Computed values

Formula & Symmetry & Theory & E$_{form}$ [eV atom⁻¹] \\
\hline
BaAl$_2$SnO$_6$ (barium aluminum tin oxide) & I$\bar{4}$2m & DFT (PBEsol) & -2.5 \\